Simulation summary

According to r²SCAN+rVV10 with HSE06 band edges, Fm-3m BaSe(100) on P-3m1 Li2CeN2(10-11) has a valence-band offset (BaSe minus Li<sub>2</sub>CeN<sub>2</sub>) of -0.77 eV and a conduction-band offset (BaSe minus Li<sub>2</sub>CeN<sub>2</sub>) of -0.79 eV. At the r²SCAN+rVV10 with HSE06 band edges level, a CuAl<sub>2</sub>(101) contact to CuBSe<sub>2</sub>(110) (remark: this method failed a lab check: a barrier's change between two metals on one substrate) shows a Schottky barrier height for electrons of 1.34 eV and a Schottky barrier height for holes of 1.01 eV. According to r²SCAN+rVV10, I41/amd MoB(001) on I4/mcm Ni2B(101) has a work of separation W<sub>sep</sub> of 4.71 J m-2, a minimum interfacial distance of 1.87 Å and a contact potential difference of -0.29 eV. According to r²SCAN+rVV10, the GaSb(110)/CdZnTe<sub>2</sub>(100) [zincblende (110)] interface, coincidence cell 3 (remark: this method missed its lab check) has a valence-band offset (GaSb minus CdZnTe<sub>2</sub>) of 0.67 eV and a conduction-band offset (GaSb minus CdZnTe<sub>2</sub>) of -0.16 eV. At the DFT (r2SCAN) level, In in place of Si at the interface of Ti5Si3(0001) on Si(111) (1.95×10¹⁴ per cm²) (remark: another sort of site lies lower; an idealized interface; this method failed its lab check) shows a Schottky barrier height for electrons of 0.52 eV and a Schottky barrier height for holes of 0.26 eV. According to r²SCAN+rVV10, YScO<sub>3</sub>(100)/Ir(100) (remark: this method missed its lab check) has a high-frequency relative permittivity ε<sub>∞</sub> of the film normal to the interface of 4.43. At the r²SCAN+rVV10 with dielectric-dependent hybrid r²SCAN band edges level, the CdSnP<sub>2</sub>(100)/AlInP<sub>2</sub>(001) [zincblende (100)] interface, coincidence cell 4 (remark: not checked against measurements) shows a valence-band offset (CdSnP<sub>2</sub> minus AlInP<sub>2</sub>) of 0.32 eV and a conduction-band offset (CdSnP<sub>2</sub> minus AlInP<sub>2</sub>) of -0.76 eV. At the r²SCAN+rVV10 with HSE06 band edges level, Nb(110) on Nb2O5(100) (B-type pentoxide structure) shows a Schottky barrier height for electrons of 0.18 eV. At the DFT (r2SCAN) level, PtSi on AlN(0001) shows an interface energy per unit area of 1.47 J m-2. According to r²SCAN+rVV10 with HSE06 band edges, an AuSn(10-10) contact to InGaAs<sub>2</sub>(112) [zincblende (110)] (remark: this method failed a lab check: a barrier's change between two metals on one substrate) has a Schottky barrier height for electrons of 0.16 eV and a Schottky barrier height for holes of 0.40 eV. At the r²SCAN+rVV10 with HSE06 band edges level, a CuS<sub>2</sub>(100) contact to ZnSnSb<sub>2</sub>(100) (remark: this method failed a lab check: a barrier's change between two metals on one substrate) shows a Schottky barrier height for electrons of 0.36 eV and a Schottky barrier height for holes of 0.00 eV. At the r²SCAN+rVV10 level, Ni(111)/RuP<sub>2</sub>(010) (remark: this method failed a lab check: work of separation) shows a work of separation W<sub>sep</sub> of 3.30 J m-2. At the r²SCAN+rVV10 with HSE06 band edges level, a CoGa(110) contact to Sm<sub>2</sub>O<sub>2</sub>Se(01-11) (remark: this method failed a lab check: a barrier's change between two metals on one substrate; 4f levels left out) shows a Schottky barrier height for electrons of 1.41 eV and a Schottky barrier height for holes of 1.57 eV. According to r²SCAN+rVV10, BaNiF<sub>6</sub>(11-20)/ZrCl<sub>2</sub>(0001) has a work of separation W<sub>sep</sub> of 0.40 J m-2, a minimum interfacial distance of 2.79 Å and an interface dipole potential of 2.78 eV. According to r²SCAN+rVV10, BiNbO<sub>4</sub>(010)/PbZrO<sub>3</sub>(011) has a work of separation W<sub>sep</sub> of 0.97 J m-2, a minimum interfacial distance of 2.12 Å and an interface dipole potential of -1.56 eV. According to r²SCAN+rVV10 with HSE06 band edges, Os(0001) on top of rutile-structured GeO<sub>2</sub>(110) has a Schottky barrier height for electrons of 1.20 eV.